First-principles data

DFT-HSE06 run on La8Ge5Se (I-4) finished: calculated energy band gap = 0.0 eV